Computed values

Within HSE06 on r²SCAN geometries, an O atom (bonded to 3 In; 2.78 Å from the defect) at interstitial H (charge -1; as a hydroxyl; nearest metals Zn at 2.4 Å, Ga at 2.5 Å, Ga at 2.6 Å, In at 2.8 Å and Ga at 2.8 Å) in amorphous 2:1:2 indium-gallium-zinc oxide (remark: such values missed their lab check; a learned potential made the glass; the structure isn't a minimum in HSE06; it may ionize in a larger cell; metals trap two of the electrons, and in HSE06 such forms are almost never as stable as charge +1; includes a lasting rearrangement of the glass) is found to have a C_Q(¹⁷O) of 5.55 MHz. An O atom (bonded to 1 In and 3 Zn; 3.17 Å from the defect) at an O vacancy holding two H (charge 0; as two H on metals; the missing O was bonded to 2 In and 1 Ga; nearest metals In at 1.8 Å, Ga at 2.1 Å, In at 2.4 Å, Ga at 3.1 Å and Zn at 3.4 Å) in amorphous 3:1:2 indium-gallium-zinc oxide was studied in LAK on r²SCAN geometries (remark: such values missed their lab check; a learned potential made the glass; includes a lasting rearrangement of the glass), where its C_Q(¹⁷O) equals 2.77 MHz. Within rev-vdW-DF2 on r²SCAN+rVV10 geometries, the reaction Si-O + HF → Si-F + H-O of one molecule with one Si-O bond in a-Si2N2O (one bond chosen for a low TS, 1.63 Å long, coordination 3 O + 1 N at the attacked Si and 2 Si at the leaving O, angle at that O 122°) (remark: barely checked against measurements; a learned potential made the glass; probably about 0.2 eV too low, to judge by coupled cluster on molecules; the attacked bond doesn't fully break) is found to have a transition-state energy relative to the gas-phase molecule and pristine glass of 0.38 eV and a barrier height from the molecule's lowest-energy configuration adjacent to the bond of 0.91 eV. Within r²SCAN+rVV10, cation–anion codoped Pca2₁ HfO2 (Nb on 6.25% of cation sites, N on 3.12% of anion sites) (relaxed lattice parameters and positions (zero stress), one Hf30Nb2O62N2 SQS, no configurational averaging) is found to have a density ρ of 10.305 g/cm^3 and an effective IR-active phonon frequency of 311 cm-1. Ta(NtBu)(NEtMe)3 adsorbed on hydroxylated α-Al2O3(0001), with 15.3 bridging OH per nm² (molecularly adsorbed at 0.73 per nm²) was studied in HSE06-D3//r²SCAN+rVV10 (remark: not checked against measurements), where its adsorption energy, negative when adsorption is favourable equals -1.33 eV. Within LAK on r²SCAN geometries, a Ga atom (bonded to 4 O; 2.27 Å from the defect) at interstitial H (charge +1; as a hydroxyl; nearest metals Ga at 2.3 Å, Ga at 2.3 Å, Zn at 2.5 Å, In at 2.9 Å and In at 3.0 Å) in amorphous InGaZnO4 of low density (5.53 g/cm³) (remark: such values missed their lab check; a learned potential made the glass; includes a lasting rearrangement of the glass; the sign means little, as η is near 1) is found to have a ⁷¹Ga quadrupolar coupling constant C_Q of 14.4 MHz. Within LAK on r²SCAN geometries, an O atom (bonded to 3 Ga; 2.60 Å from the defect) at an O vacancy holding one H (charge +1; as H on metal; the missing O was bonded to 2 Ga and 1 Zn; nearest metals Ga at 1.9 Å, Ga at 2.0 Å, Ga at 3.2 Å, Ga at 3.3 Å and Zn at 3.5 Å) in amorphous Ga-Zn-O with Ga:Zn = 5:1 (remark: such values missed their lab check; a learned potential made the glass) is found to have a C_Q(¹⁷O) of 5.39 MHz. Within ωB97M-V/SMD//B3LYP-D4, the aqueous Si(OH)2F-OSi(OH)3 + OH⁻ reaction (Si–O cleavage, SiO2 cluster model) (1 further explicit water, etchant at 1 mol/L, associative path) (remark: this method missed its lab check; with so few waters the separated reactants lie too high, so the etchant seems too reactive) is found to have an electronic energy change on forming the reactant complex from the isolated reactants of -129.4 kJ/mol, an E_el(TS1) − E_el(separated reactants) for Si–O bond formation with H transfer of -85.9 kJ/mol, an adduct-intermediate electronic energy measured from the reactants at infinite separation of -140.3 kJ/mol, an electronic energy ΔE of the second TS (rupture of the Si–O bond) measured from the separated reactants of -93.8 kJ/mol and a ΔE_elec of the product complex vs. separated reactants of -115.1 kJ/mol. Within HSE06 on r²SCAN+rVV10 geometries, a free-standing (011) film of 8 cation layers cut from polar orthorhombic (Pca21) ZrO2 (polar axis c, with 1 × (F⁻ added on the positive face and O replaced by F on the negative face) per 38 Å² cell) (remark: not checked against measurements) is found to have a γ_surf (mean of both faces, relative to the crystal and free HF and H2O at 0 K) of 0.81 J m-2, an energy with respect to the bulk monoclinic (P21/c) phase and isolated HF and H2O molecules at 0 K of 303.4 meV per cation, an E(parent bulk) − E(monoclinic P21/c bulk) of 62.7 meV per cation and an E_vac at the face with positive polarisation charge referenced to E_vac at the face with negative polarisation charge of 2.13 eV. Within optB88-vdW//rev-vdW-DF2, HN(CH3)2 surface species on a NbSi2(10-12) slab with silicon termination (remark: the same calculation in rev-vdW-DF2 missed its lab check on binding energies) is found to have a ΔG_ads (harmonic approximation, 200 °C, 10 Pa) of 0.10 eV, a ΔG_ads (harmonic approximation, 300 °C, 10 Pa) of 0.35 eV and a ΔG_ads (harmonic approximation, 400 °C, 10 Pa) of 0.60 eV. Within RPBE, the Σ27 (115)[1-10] symmetric tilt grain boundary in fcc Al (remark: not checked against measurements) is found to have a work of separation, W_sep of 1.39 J m-2. Within scalar-relativistic Hartree-Fock, an isolated system of one neutral arsenic atom and one neutral lutetium atom (lowest-energy state found, zero impact parameter, as a function of c.m. collision energy) (remark: not checked against measurements) is found to have a closest-approach distance at 1 eV of 2.054 Å, a closest-approach distance at 3 eV of 1.946 Å, a closest-approach distance at 10 eV of 1.707 Å, a closest-approach distance at 30 eV of 1.434 Å, a closest-approach distance at 100 eV of 1.141 Å and a closest-approach distance at 300 eV of 0.895 Å. Within RPBE-D3//r²SCAN+rVV10, CF4 adsorbate on a dried a-SiO2 slab with strained, exposed Si and 1.4 free OH groups/nm² (molecularly adsorbed at 0.69 per nm²) (remark: the same calculation in r2SCAN+rVV10 missed its lab check; one small patch, and a learned potential made the glass; the surface is metastable, as it has a lower form) is found to have an adsorption energy, negative when adsorption is favourable of -0.17 eV. Within rev-vdW-DF2//r²SCAN+rVV10, the reaction [C2H5O]* + Hf(NMe2)4 → NMe2* + [C2H5O]Hf(NMe2)3 (Hf(NMe2)4 = tetrakis(dimethylamido)hafnium) at a full inhibitor layer of ethanol (bound by EtOH + OH* → C2H5O* + H2O; 4.1 per nm²) on amorphous TiO2 with 4.1 OH per nm² (1.46 nm² cell) (remark: not checked against measurements; one patch of a glass that a learned potential made) is found to have a net reaction energy with reactants and products at infinite separation of -0.08 eV. O in place of one Si atom 3.3 Å below the Ni/Si-terminated NiSi(010) surface (axes b < a < c, O relaxes off the site) was studied in rev-vdW-DF2, where its vertical offset of O above the highest atoms of the clean substrate equals -3.42 Å, its off-site displacement of O equals 0.86 Å, its O–Si nearest-neighbour distance equals 1.83 Å, its O–Ni nearest-neighbour distance equals 2.01 Å, its Bader charge on O equals -1.42 e and its maximum displacement of the host atoms equals 0.38 Å. atomic Cl adsorbed on bare wurtzite ZnO(10-10) (0.75/nm² coverage) was studied in r²SCAN+rVV10 (remark: a self-trapped state could be lower; the gap nearly closes, so it's sensitive to the cell and method), where its nonlocal dispersion component of E_ads equals -0.13 eV, its ΔZPVE upon adsorption equals 0.03 eV and its highest normal-mode wavenumber of the adsorbate in the harmonic approximation equals 290 cm-1. Within rev-vdW-DF2, CF2(ads) on Rh(111) (remark: this method missed its lab check) is found to have a formation energy referenced to gas-phase HF, CH4 and H2 of 1.88 eV. Within ωB97M-V//ωB97X-D3(BJ), gaseous SiCl2(OSiH3) (name: dichloro(siloxo)silicon) (remark: not checked against measurements) is found to have a vertical ionization energy of 8.72 eV, an adiabatic ionization energy of 7.17 eV, an electron affinity at the fixed neutral geometry of 1.64 eV, an adiabatic electron affinity EA_ad of 2.80 eV and a first VDE of the corresponding monoanion of 3.75 eV. orthorhombic LaPtGa (Pnma, #62) (crystal structure from r2SCAN, cell edges b, a, c in order of increasing length) was studied in DFT-HSE06, where its ballistic-limit conductance per cross-sectional area, current crossing the (111) plane equals 0.336 ×10¹⁵ S/m². Within RPBE, the Pd vacancy on the Pd-terminated (11-20) surface of Fe2P-type Pd2Si (unreconstructed, termination with the lowest surface energy) (remark: not checked against measurements; this ideal face wouldn't be stable in equilibrium; the crystal distorts easily, so it may depend on the cell) is found to have an effective formation energy (stoichiometric bulk reference, 300 °C) of 0.15 eV. Within ωB97M(2)//PBE0-D3(BJ), the gas-phase reaction TiBr4 + NH3 → TiBr3(NH2) + HBr (remark: not checked against measurements; the barrier from the reactants' complex may be much higher) is found to have a one-step enthalpic barrier at 298 K, measured from the isolated reactants of 91.8 kJ/mol. The reaction [C4H9O3P]H* + MoO2Cl2 → [C4H9O3P]MoO2Cl* + HCl at a full inhibitor layer of butylphosphonic acid (bound by BuPO3H2 + OH* → PC4H10O3* + H2O; 3.4 per nm²) on native oxide of molybdenum, modeled as amorphous MoO3 with 4.1 OH per nm² (1.46 nm² surface unit cell) was studied in r²SCAN+rVV10 (remark: not checked against measurements; a chelated product may be lower; one patch of a glass that a learned potential made), where its ΔE_r for forming the adsorbed products from the non-interacting reactants equals -0.32 eV and its net reaction energy with reactants and products at infinite separation equals -0.08 eV. gaseous BiCl2 (name: bismuth dichloride) was studied in ωB97M-V without VV10//ωB97X-D3(BJ), where its electric dipole moment equals 3.66 D. Within transition-state theory on r²SCAN+rVV10 (no better than guessing on published processes), the initial uptake of RuO4 after the inhibitor ethanethiol (100 Pa; a full layer wherever it stays) on bare Cu(111) versus methylated amorphous SiO2 (a model of SiOCH), with 2.8 Si-CH3 and 1.4 OH per nm² (precursor at 10 Pa) (remark: this method missed its lab check on sticking probabilities; first steps on ideal surfaces, not a film's selectivity; one patch of a glass that a learned potential made; the limits are for a further step that takes 1 s or no time; the slab may have a lower form; this approach missed its lab check on selectivity) is found to have a lower limit of the common logarithm of the Cu(111)-to-SiOCH uptake-rate ratio at 150 °C of 8.5 and an upper end of the range of log10(rate on Cu(111) / rate on SiOCH) for uptake at 150 °C of 13.2.